Computed values

crystal	symmetry	theory	formation energy [eV per atom]
intermetallic MgPd12Ga3	P4/mmm, #123	DFT-r2SCAN	-0.45
ZrRhAs	F-43m	DFT-r2SCAN	-1.16
intermetallic Sc2PdCuGa4	Amm2, #38	DFT-r2SCAN	-0.66
silver magnesium gallium telluride Ag2MgGaTe4	I-4, #82	r²SCAN+rVV10	-0.35
lithium actinium plutonium sulfide LiAc2PuS5	Cmc2_1, #36	DFT-r2SCAN	-2.25
intermetallic Mn3RhIr12	P4/mmm, #123	DFT-r2SCAN	-0.17
intermetallic NbNiAuAl	P4mm, #99	DFT-r2SCAN	-0.35
C4H10ClNO2	P21/c	r²SCAN+rVV10	-0.49
intermetallic La2CuAg	Amm2, #38	DFT-r2SCAN	-0.18
BeSiO3	Ibam, #72	DFT-r2SCAN	-2.99
cesium terbium beryllium selenide CsTbBeSe3	Cmcm, #63	r²SCAN+rVV10	-1.66
Rb2KRuOF5	I4mm, #107	DFT-r2SCAN	-2.50
La2Co3Sn5	Ibam	DFT-r2SCAN	-0.37
Mg5Au6Ga	Immm	DFT-r2SCAN	-0.53
francium gadolinium cadmium selenide FrGdCdSe3	Cmcm, #63	r²SCAN+rVV10	-1.57
Cs6H3Br2Cl	C2/m, #12	r²SCAN+rVV10	-1.19